Simulation summary

According to r²SCAN+D4, a neutral rubidium-on-cesium antisite defect (Rb_Cs) in CsRb2Ag3As2 (space group R-3m, No. 166) (32-atom supercell) has a calculated maximum gap around the Fermi energy of 1.585 eV and a calculated ε(lowest unoccupied) − ε(highest occupied) of 1.585 eV. According to r2SCAN, Cs2AsP2 (space group C2/m) has an atomic volume of 38 Å3/atom. According to r²SCAN+D3(BJ)-ATM, a neutral Cd vacancy (5-fold site) in CdZnGeO4 (space group Cm) (28-atom cell) has a net magnetic moment of the simulation cell (spin only) of 2 μB and a largest local spin magnetic moment μ_spin of 0.436 μB. According to r2SCAN, ScCo2Al (space group Pm-3m) (remark: doubtful: the cells may be in different spin or electronic states, so their differences needn't come from the stated change) has an a-axis lattice constant of 5.931 Å. According to r²SCAN-L, Sr7Ca3 (space group C2/m) has an E_f of 0.0 eV/atom. At the MACE-MPA-0 (machine-learned potential) level, HfTi2N (space group Cmmm, No. 65) shows an E_f of -1.0 eV/atom. According to MS-PBEl, neutral nitrogen in an interstitial position (N_i) in HfTa5W6 (space group C2/m, No. 12) (24-atom supercell) has a DOS near EF (about ±0.4 eV) of 0.690 states/eV per atom. At the HISS level, a ruthenium dopant on a manganese site (Ru_Mn) in L21 MnCo2Si (on 1 of 8 sublattice sites) shows a DOS near EF (about ±0.4 eV) of 0.317 states/eV per atom, a degree of spin polarisation around EF of -9.75 %, a net magnetic moment of the simulation cell (spin only) of 41.1 μB and a largest local spin magnetic moment μ_spin of 3.658 μB.